compound	space group	case	theory	density of states within about 0.4 eV of the Fermi energy [states/eV per atom]
FeB-type TiSi	Pnma	Ga substituting for Si, 1 in 16	DFT-PBEsol	0.415
Hf3Zr2N5	Immm	neutral Hf vacancy (site 1 of 2), 30-atom cell	DFT-PBEsol	0.264